Relaxed structures from a DFT study of these cases:
- the sublimation Al2(CH2SiMe3)4(dmae)2(s) → Al2(CH2SiMe3)4(dmae)2(g) (CH2SiMe3 has SMILES C[Si](C)(C)[CH2-]); molecular crystal, hypothetical packing copied from the In analogue
- the sublimation 1/2 Al2(CH2SiMe3)4(dmae)2(s) → AlC12H32NOSi2(g) (CH2SiMe3 has SMILES C[Si](C)(C)[CH2-]); molecular crystal, hypothetical packing copied from the In analogue
- solid Al2(CH2SiMe3)4(dmae)2 (CH2SiMe3 has SMILES C[Si](C)(C)[CH2-]); molecular crystal, hypothetical packing copied from the In analogue
- gaseous Al2(CH2SiMe3)4(dmae)2 (CH2SiMe3 has SMILES C[Si](C)(C)[CH2-]); hypothetical packing copied from the In analogue
- gaseous AlC12H32NOSi2, the monomer of Al2(CH2SiMe3)4(dmae)2 (CH2SiMe3 has SMILES C[Si](C)(C)[CH2-]); hypothetical packing copied from the In analogue

They can include metastable forms, forms that only their symmetry keeps from distorting, and reference structures, such as a clean host or a free molecule. Many lattices were held, and may come from another functional.

The crystal (AlC12H32NOSi2), relaxed in rev-vdW-DF2 with the lattice free:
{"group": "C2/c", "cell": {"a": 9.708, "b": 17.301, "c": 21.307, "beta": 97.78}, "sites": [["Al", "8f", 0.0625, 0.2939, 0.3186], ["C", "8f", 0.0405, 0.2994, 0.6609], ["C", "8f", 0.0539, 0.0533, 0.6479], ["C", "8f", 0.0541, 0.345, 0.0492], ["C", "8f", 0.1322, 0.4022, 0.3365], ["C", "8f", 0.1453, 0.1999, 0.3629], ["C", "8f", 0.1507, 0.2257, 0.0907], ["C", "8f", 0.1548, 0.4366, 0.5987], ["C", "8f", 0.1569, 0.1451, 0.5429], ["C", "8f", 0.2115, 0.3443, 0.1477], ["C", "8f", 0.2389, 0.3052, 0.2123], ["C", "8f", 0.2414, 0.0936, 0.2629], ["C", "8f", 0.2445, 0.0224, 0.0634], ["H", "8f", 0.0047, 0.2814, 0.8872], ["H", "8f", 0.0167, 0.4027, 0.0602], ["H", "8f", 0.0296, 0.1039, 0.6761], ["H", "8f", 0.0307, 0.3129, 0.4789], ["H", "8f", 0.0375, 0.3359, 0.8201], ["H", "8f", 0.0382, 0.0415, 0.8872], ["H", "8f", 0.0442, 0.4359, 0.3503], ["H", "8f", 0.0559, 0.2471, 0.6904], ["H", "8f", 0.0599, 0.1567, 0.3599], ["H", "8f", 0.0678, 0.4711, 0.6123], ["H", "8f", 0.0687, 0.196, 0.0592], ["H", "8f", 0.0692, 0.0032, 0.68], ["H", "8f", 0.0705, 0.1219, 0.5091], ["H", "8f", 0.1209, 0.413, 0.5511], ["H", "8f", 0.121, 0.1987, 0.5635], ["H", "8f", 0.1403, 0.352, 0.0204], ["H", "8f", 0.148, 0.4271, 0.2901], ["H", "8f", 0.1504, 0.0418, 0.0324], ["H", "8f", 0.163, 0.049, 0.2691], ["H", "8f", 0.1671, 0.2149, 0.4139], ["H", "8f", 0.171, 0.4355, 0.7554], ["H", "8f", 0.1723, 0.4852, 0.9665], ["H", "8f", 0.1757, 0.404, 0.1532], ["H", "8f", 0.1785, 0.1899, 0.133], ["H", "8f", 0.1924, 0.1534, 0.875], ["H", "8f", 0.1927, 0.1344, 0.2267], ["H", "8f", 0.198, 0.2476, 0.7898], ["H", "8f", 0.2019, 0.1549, 0.7536], ["H", "8f", 0.2229, 0.4309, 0.9025], ["H", "8f", 0.2411, 0.1605, 0.5155], ["H", "8f", 0.2429, 0.4759, 0.5949], ["H", "8f", 0.2436, 0.2321, 0.066], ["N", "8f", 0.0999, 0.3021, 0.1079], ["O", "8f", 0.1095, 0.2861, 0.2327], ["Si", "8f", 0.2054, 0.3571, 0.6585], ["Si", "8f", 0.2114, 0.0704, 0.6062]]}

A free molecule (2 Al, 24 C, 64 H, 2 N, 2 O and 4 Si atoms), relaxed in rev-vdW-DF2:
98
pbc="F F F"
H 2.984 0.331 -0.644
H 2.927 0.836 1.062
H -3.028 -1.089 0.188
H -2.836 0.038 -1.176
H 0.964 3.794 2.361
H 1.868 2.267 2.292
H 2.69 3.803 1.864
H 0.232 4.888 0.4
H 1.947 5.053 -0.097
H 0.749 4.32 -1.212
H -1.199 -4.38 0.528
H -2.129 -2.917 0.917
H -2.825 -4.142 -0.195
H -0.137 -4.652 -1.565
H -1.749 -4.558 -2.346
H -0.416 -3.488 -2.889
H 3.329 2.853 -0.278
H 2.033 2.402 -1.43
H -3.154 -2.417 -1.873
H -1.71 -1.596 -2.544
H -1.62 -0.693 3.926
H -1.951 -1.134 2.242
H -3.272 -1.154 3.452
H -4.54 2.394 1.482
H -5.159 0.914 2.246
H -4.232 0.813 0.734
H -3.342 3.129 4.211
H -2.222 2.027 5.045
H -3.945 1.602 4.899
H -4.374 1.799 -1.319
H -4.847 2.989 -2.544
H -3.91 1.557 -3.025
H -1.925 5.21 -0.404
H -3.657 5.129 -0.782
H -2.953 4.001 0.403
H -1.226 4.935 -3.413
H -1.977 3.658 -4.394
H -2.973 4.984 -3.745
H 0.969 -0.932 4.087
H 1.543 0.116 2.78
H 2.659 -0.375 4.091
H 4.329 -2.922 1.124
H 4.775 -1.873 2.487
H 4.09 -1.166 1.008
H 2.745 -4.619 3.135
H 1.476 -3.891 4.146
H 3.186 -3.497 4.444
H 2.127 -4.705 -2.085
H 3.894 -4.539 -2.128
H 2.979 -3.936 -0.725
H 4.58 -1.285 -1.217
H 5.275 -1.922 -2.718
H 4.379 -0.387 -2.746
H 1.895 -3.265 -4.823
H 2.748 -1.733 -5.103
H 3.673 -3.237 -4.872
H -0.421 1.805 2.647
H -1.387 3.065 1.886
H -1.134 1.272 -2.298
H -0.103 2.657 -2.062
H 0.062 -2.701 1.772
H 1.173 -3.598 0.743
H 1.516 -0.319 -2.405
H 0.505 -1.654 -2.887
O 1.089 0.396 0.207
O -1.095 -0.411 -0.134
C 2.406 0.918 0.09
C -2.361 -0.805 -0.647
C 1.735 3.242 1.808
C 1.047 4.408 -0.159
C -1.891 -3.633 0.12
C -0.871 -3.967 -2.013
C 2.334 2.367 -0.37
C -2.173 -1.964 -1.614
C -2.369 -0.616 3.119
C -4.302 1.339 1.697
C -3.095 2.067 4.373
C -4.034 2.313 -2.231
C -2.769 4.517 -0.552
C -2.129 4.311 -3.519
C 1.836 -0.714 3.441
C 4.027 -2.026 1.692
C 2.443 -3.694 3.654
C 2.962 -4.036 -1.821
C 4.402 -1.395 -2.298
C 2.784 -2.678 -4.537
C -1.236 1.967 1.911
C -0.989 2.151 -1.635
C 0.986 -2.591 1.168
C 1.298 -1.38 -2.165
N 1.306 3.078 0.409
N -1.256 -2.954 -1.023
Si -2.727 1.2 2.733
Si -2.441 3.294 -1.956
Si 2.306 -2.249 2.443
Si 2.817 -2.355 -2.674
Al -0.478 1.414 0.157
Al 0.492 -1.378 -0.33

A free molecule (1 Al, 12 C, 32 H, 1 N, 1 O and 2 Si atoms), relaxed in rev-vdW-DF2:
49
pbc="F F F"
H 3.882 1.257 1.845
H 3.742 -0.504 2.031
H 0.338 -2.276 2.465
H 2.075 -1.978 2.206
H 1.372 -1.765 3.846
H -1.179 -0.432 2.839
H -0.2 0.085 4.251
H -0.548 1.238 2.917
H 2.368 0.453 3.837
H 1.688 1.681 2.719
H 3.159 -2.25 -2.206
H 2.947 -0.491 -2.213
H 2.825 -1.412 -3.74
H -1.288 -0.373 -3.129
H -0.017 -0.356 -4.372
H 0.114 0.709 -2.956
H -0.872 -3.48 -3.012
H 0.735 -4.154 -2.661
H 0.43 -3.349 -4.219
H -2.203 2.215 -2.54
H -3.672 2.788 -1.713
H -2.172 3.747 -1.639
H -2.641 -0.511 0.763
H -3.975 0.213 -0.164
H -2.575 -0.482 -1.012
H -2.581 2.182 2.363
H -2.301 3.719 1.511
H -3.84 2.85 1.308
H 0.95 -2.458 -0.094
H -0.695 -1.854 -0.388
H 0.222 2.041 -0.952
H 0.17 2.495 0.735
O 2.622 0.314 0.485
C 3.169 0.413 1.772
C 1.189 -1.649 2.762
C -0.33 0.19 3.159
C 2.046 0.642 2.795
C 2.584 -1.429 -2.665
C -0.2 -0.294 -3.287
C 0.21 -3.312 -3.14
C -2.574 2.721 -1.634
C -2.879 0.097 -0.126
C -2.751 2.718 1.415
C 0.376 -1.622 -0.541
C -0.171 1.71 0.032
N 0.888 -0.235 2.441
Si 0.736 -1.664 -2.381
Si -2.044 1.794 -0.079
Al 0.87 0.058 0.367

A free molecule (1 Al, 12 C, 32 H, 1 N, 1 O and 2 Si atoms), relaxed in rev-vdW-DF2:
49
pbc="F F F"
H -3.501 0.935 -0.851
H -3.098 1.537 0.772
H -1.148 -0.592 3.341
H -1.912 0.789 2.515
H -2.939 -0.481 3.265
H -2.93 -2.757 2.298
H -1.991 -3.055 0.792
H -1.136 -2.771 2.334
H -4.069 -0.694 1.134
H -3.153 -1.363 -0.255
H 0.67 2.494 -1.003
H 2.439 2.257 -0.945
H 1.731 3.798 -0.417
H 2.924 2.153 3.342
H 3.17 3.575 2.299
H 3.866 2.001 1.843
H -0.957 2.802 1.57
H 0.155 4.031 2.219
H -0.215 2.589 3.187
H 0.612 0.207 -4.416
H -0.964 -0.403 -3.854
H -0.099 0.811 -2.893
H 2.623 0.003 -1.484
H 3.16 -1.692 -1.514
H 3.247 -0.704 -2.991
H 1.58 -3.796 -3.216
H 0.081 -3.325 -4.049
H 1.649 -2.712 -4.627
H 0.991 -0.118 2.397
H 2.034 -0.304 0.989
H -1.058 -2.306 -1.39
H 0.435 -2.731 -0.525
O -1.482 0.866 -0.35
C -2.833 0.765 0.016
C -1.999 -0.285 2.719
C -2.016 -2.494 1.735
C -3.116 -0.639 0.574
C 1.581 2.705 -0.419
C 2.986 2.488 2.294
C -0.037 2.947 2.16
C 0.038 -0.084 -3.52
C 2.64 -0.913 -2.095
C 1.069 -2.961 -3.723
C 1.116 0.201 1.343
C -0.086 -1.901 -1.041
N -1.974 -1.046 1.448
Si 1.413 2.053 1.342
Si 0.901 -1.469 -2.575
Al -0.395 -0.415 0.227
